Calculated properties

Within r²SCAN+U, HfVSi2O7 (C2) (at 600 K) is found to have a phonon thermal conductivity (κph) of 3.6 W/mK, a lattice thermal conductivity without isotope scattering of 3.6 W/mK, a phonon thermal conductivity for a grain size of 100 nm of 2.7 W/mK, a thermal diffusivity of the lattice of 1.2 mm²/s, a constant-volume volumetric heat capacity ρc_v of 3.12 MJ/(m³ K) and a heat-capacity-weighted anharmonic linewidth (% of frequency) of 4.3. alpha-bismuth sesquioxide (P2_1/c) (at a temperature of 300 K) was studied in r²SCAN, where its phonon thermal conductivity along the a axis equals 2.1 W/mK, its lattice thermal conductivity along the b axis equals 1.4 W/mK and its lattice thermal conductivity along the c axis equals 1.9 W/mK. CrFeZnO4 spinel (Imma) (at a temperature of 600 K) was studied in r²SCAN+U, where its phonon thermal conductivity along the a axis equals 11 W/mK, its lattice thermal conductivity along the b axis equals 12 W/mK and its lattice thermal conductivity along the c axis equals 11 W/mK. In the lab, AlN (wurtzite, P63mc) shows a thermal conductivity of 260 W/(m K). Within r²SCAN, 4H-aluminium nitride (P6_3mc) (at a temperature of 300 K) is found to have a phonon thermal conductivity (κph) of 240 W/mK, a lattice thermal conductivity without isotope scattering of 240 W/mK, a phonon thermal conductivity for a grain size of 100 nm of 85 W/mK, a thermal diffusivity of the lattice of 100 mm²/s, a constant-volume volumetric heat capacity ρc_v of 2.38 MJ/(m³ K) and a heat-capacity-weighted anharmonic linewidth (% of frequency) of 0.18. V2SiO4 (Pnma) (at a temperature of 600 K) was studied in r²SCAN+U, where its phonon thermal conductivity along the a axis equals 7.1 W/mK, its lattice thermal conductivity along the b axis equals 8.8 W/mK and its lattice thermal conductivity along the c axis equals 11 W/mK. Ca2La3Sb3O14 (R-3m) (at 600 K) was studied in r²SCAN, where its phonon thermal conductivity along the a axis equals 1.8 W/mK, its lattice thermal conductivity along the b axis equals 1.8 W/mK and its lattice thermal conductivity along the c axis equals 1.8 W/mK. V3Mn2O8 (C2/m) (at a temperature of 300 K) was studied in r²SCAN+U, where its phonon thermal conductivity (κph) equals 5.6 W/mK, its lattice thermal conductivity without isotope scattering equals 5.6 W/mK, its phonon thermal conductivity for a grain size of 100 nm equals 4.0 W/mK, its thermal diffusivity of the lattice equals 1.9 mm²/s, its constant-volume volumetric heat capacity ρc_v equals 2.87 MJ/(m³ K) and its heat-capacity-weighted anharmonic linewidth (% of frequency) equals 3.3. Ga3Sr3SbSi2O14 (P321) (at a temperature of 600 K) was studied in r²SCAN, where its phonon thermal conductivity along the a axis equals 1.1 W/mK, its lattice thermal conductivity along the b axis equals 1.1 W/mK and its lattice thermal conductivity along the c axis equals 1.6 W/mK. Si2ON2 (Cmc21) (at 600 K) was studied in r²SCAN, where its phonon thermal conductivity along the a axis equals 31 W/mK, its lattice thermal conductivity along the b axis equals 40 W/mK and its lattice thermal conductivity along the c axis equals 41 W/mK. Within r²SCAN, La6MoO12 (R-3) (at 300 K) is found to have a phonon thermal conductivity (κph) of 3.1 W/mK, a lattice thermal conductivity without isotope scattering of 3.1 W/mK, a phonon thermal conductivity for a grain size of 100 nm of 2.2 W/mK, a thermal diffusivity of the lattice of 1.4 mm²/s, a constant-volume volumetric heat capacity ρc_v of 2.16 MJ/(m³ K) and a heat-capacity-weighted anharmonic linewidth (% of frequency) of 3.3. Ga2NiGeO6 (C2/c) (at a temperature of 600 K) was studied in r²SCAN+U, where its phonon thermal conductivity along the a axis equals 8.2 W/mK, its lattice thermal conductivity along the b axis equals 9.0 W/mK and its lattice thermal conductivity along the c axis equals 12 W/mK. VCr2AlO6 (R3) (at a temperature of 300 K) was studied in r²SCAN+U, where its phonon thermal conductivity along the a axis equals 25 W/mK, its lattice thermal conductivity along the b axis equals 25 W/mK and its lattice thermal conductivity along the c axis equals 28 W/mK. Within r²SCAN+rVV10, CuRb2Br2Cl2 (Cmce) (at a temperature of 300 K) is found to have a phonon thermal conductivity along the a axis of 0.52 W/mK, a lattice thermal conductivity along the b axis of 0.96 W/mK and a lattice thermal conductivity along the c axis of 0.99 W/mK. Within r²SCAN+U, VTaMg2O6 (R3) (at a temperature of 300 K) is found to have a phonon thermal conductivity along the a axis of 6.9 W/mK, a lattice thermal conductivity along the b axis of 6.9 W/mK and a lattice thermal conductivity along the c axis of 6.6 W/mK. ordered CdTe0.5Se0.5 (R3m) (at a temperature of 300 K) was studied in r²SCAN+rVV10, where its phonon thermal conductivity along the a axis equals 3.4 W/mK, its lattice thermal conductivity along the b axis equals 3.4 W/mK and its lattice thermal conductivity along the c axis equals 3.3 W/mK. Within r²SCAN, HfHo2S5 (Pnma) (at a temperature of 300 K) is found to have a phonon thermal conductivity (κph) of 3.1 W/mK, a lattice thermal conductivity without isotope scattering of 3.1 W/mK, a phonon thermal conductivity for a grain size of 100 nm of 2.0 W/mK, a thermal diffusivity of the lattice of 1.6 mm²/s, a constant-volume volumetric heat capacity ρc_v of 1.90 MJ/(m³ K) and a heat-capacity-weighted anharmonic linewidth (% of frequency) of 1.9. Within r²SCAN+rVV10, ordered Sn0.25Ge0.75S (Pm) (at a temperature of 600 K) is found to have a phonon thermal conductivity (κph) of 1.8 W/mK, a lattice thermal conductivity without isotope scattering of 1.8 W/mK, a phonon thermal conductivity for a grain size of 100 nm of 1.5 W/mK, a thermal diffusivity of the lattice of 0.96 mm²/s, a constant-volume volumetric heat capacity ρc_v of 1.86 MJ/(m³ K) and a heat-capacity-weighted anharmonic linewidth (% of frequency) of 3.5. Within r²SCAN+rVV10, ordered Ba0.5Sr0.5Te (P4/mmm) (at a temperature of 300 K) is found to have a phonon thermal conductivity (κph) of 6.4 W/mK, a lattice thermal conductivity without isotope scattering of 6.6 W/mK, a phonon thermal conductivity for a grain size of 100 nm of 4.4 W/mK, a thermal diffusivity of the lattice of 6.4 mm²/s, a constant-volume volumetric heat capacity ρc_v of 1.01 MJ/(m³ K) and a heat-capacity-weighted anharmonic linewidth (% of frequency) of 1.1. platinum(IV) pyrophosphate (P2_1/c) (at a temperature of 300 K) was studied in r²SCAN, where its phonon thermal conductivity (κph) equals 7.7 W/mK, its lattice thermal conductivity without isotope scattering equals 7.7 W/mK, its phonon thermal conductivity for a grain size of 100 nm equals 4.0 W/mK, its thermal diffusivity of the lattice equals 3.6 mm²/s, its constant-volume volumetric heat capacity ρc_v equals 2.11 MJ/(m³ K) and its heat-capacity-weighted anharmonic linewidth (% of frequency) equals 1.3. MgZrPt2Bi2 (I-42d) (at 300 K) was studied in r²SCAN (remark: metallic, and in good metals electrons carry most of the heat; the lattice part leaves out scattering by electrons, so may be too high), where its phonon thermal conductivity (κph) equals 4.8 W/mK, its lattice thermal conductivity without isotope scattering equals 4.9 W/mK, its phonon thermal conductivity for a grain size of 100 nm equals 2.8 W/mK, its thermal diffusivity of the lattice equals 2.8 mm²/s, its constant-volume volumetric heat capacity ρc_v equals 1.75 MJ/(m³ K) and its heat-capacity-weighted anharmonic linewidth (% of frequency) equals 0.84. Zr2Al4C5 (R-3m) (at 600 K) was studied in r²SCAN (remark: metallic, and in good metals electrons carry most of the heat; by r2SCAN, their part is 13 W/(m K) at 300 K; the lattice part leaves out scattering by electrons, so may be too high), where its phonon thermal conductivity along the a axis equals 13 W/mK, its lattice thermal conductivity along the b axis equals 13 W/mK and its lattice thermal conductivity along the c axis equals 4.5 W/mK. PuNpNa2N4 (P2/m) (at a temperature of 300 K) was studied in r²SCAN, where its phonon thermal conductivity (κph) equals 6.2 W/mK, its lattice thermal conductivity without isotope scattering equals 6.2 W/mK, its phonon thermal conductivity for a grain size of 100 nm equals 4.5 W/mK, its thermal diffusivity of the lattice equals 2.6 mm²/s, its constant-volume volumetric heat capacity ρc_v equals 2.40 MJ/(m³ K) and its heat-capacity-weighted anharmonic linewidth (% of frequency) equals 2.6. InSr2SbO6 (P2_1/c) (at a temperature of 300 K) was studied in r²SCAN, where its phonon thermal conductivity (κph) equals 3.8 W/mK, its lattice thermal conductivity without isotope scattering equals 3.8 W/mK, its phonon thermal conductivity for a grain size of 100 nm equals 2.9 W/mK, its thermal diffusivity of the lattice equals 1.5 mm²/s, its constant-volume volumetric heat capacity ρc_v equals 2.50 MJ/(m³ K) and its heat-capacity-weighted anharmonic linewidth (% of frequency) equals 2.8. Ca2Sr2P2O (I4/mmm) (at a temperature of 300 K) was studied in r²SCAN, where its phonon thermal conductivity along the a axis equals 4.4 W/mK, its lattice thermal conductivity along the b axis equals 4.4 W/mK and its lattice thermal conductivity along the c axis equals 3.6 W/mK. Co2Si-type distrontium germanide (at a temperature of 600 K) was studied in r²SCAN, where its phonon thermal conductivity along the a axis equals 0.68 W/mK, its lattice thermal conductivity along the b axis equals 0.70 W/mK and its lattice thermal conductivity along the c axis equals 0.75 W/mK. AlInSrTe4 (P4/nbm) (at a temperature of 300 K) was studied in r²SCAN+rVV10, where its phonon thermal conductivity along the a axis equals 1.4 W/mK, its lattice thermal conductivity along the b axis equals 1.4 W/mK and its lattice thermal conductivity along the c axis equals 2.5 W/mK. Within r²SCAN+U, Mn3Zn2O8 (C2/m) (at a temperature of 300 K) is found to have a phonon thermal conductivity along the a axis of 10 W/mK, a lattice thermal conductivity along the b axis of 12 W/mK and a lattice thermal conductivity along the c axis of 17 W/mK. Within r²SCAN, Zn8TeSe7 (F-43m) (at 300 K) is found to have a phonon thermal conductivity (κph) of 14 W/mK, a lattice thermal conductivity without isotope scattering of 14 W/mK, a phonon thermal conductivity for a grain size of 100 nm of 6.2 W/mK, a thermal diffusivity of the lattice of 8.1 mm²/s, a constant-volume volumetric heat capacity ρc_v of 1.68 MJ/(m³ K) and a heat-capacity-weighted anharmonic linewidth (% of frequency) of 0.99. Within r²SCAN+U, Sr6ScCrB6O18 (R-3) (at a temperature of 600 K) is found to have a phonon thermal conductivity (κph) of 1.6 W/mK, a lattice thermal conductivity without isotope scattering of 1.6 W/mK, a phonon thermal conductivity for a grain size of 100 nm of 1.4 W/mK, a thermal diffusivity of the lattice of 0.53 mm²/s, a constant-volume volumetric heat capacity ρc_v of 3.00 MJ/(m³ K) and a heat-capacity-weighted anharmonic linewidth (% of frequency) of 4.3. orthorhombic Mn2GdO5 (at a temperature of 600 K) was studied in r²SCAN+U, where its phonon thermal conductivity (κph) equals 5.4 W/mK, its lattice thermal conductivity without isotope scattering equals 5.5 W/mK, its phonon thermal conductivity for a grain size of 100 nm equals 3.8 W/mK, its thermal diffusivity of the lattice equals 1.6 mm²/s, its constant-volume volumetric heat capacity ρc_v equals 3.41 MJ/(m³ K) and its heat-capacity-weighted anharmonic linewidth (% of frequency) equals 2.3. Within r²SCAN, VCrMnS4 (Cm) (at a temperature of 600 K) is found to have a phonon thermal conductivity (κph) of 1.8 W/mK, a lattice thermal conductivity without isotope scattering of 1.8 W/mK, a phonon thermal conductivity for a grain size of 100 nm of 1.5 W/mK, a thermal diffusivity of the lattice of 0.77 mm²/s, a constant-volume volumetric heat capacity ρc_v of 2.37 MJ/(m³ K) and a heat-capacity-weighted anharmonic linewidth (% of frequency) of 4.8. Within r²SCAN+U, SnMnO4 (Cmmm) (at a temperature of 300 K) is found to have a phonon thermal conductivity (κph) of 40 W/mK, a lattice thermal conductivity without isotope scattering of 41 W/mK, a phonon thermal conductivity for a grain size of 100 nm of 22 W/mK, a thermal diffusivity of the lattice of 14 mm²/s, a constant-volume volumetric heat capacity ρc_v of 2.79 MJ/(m³ K) and a heat-capacity-weighted anharmonic linewidth (% of frequency) of 0.77.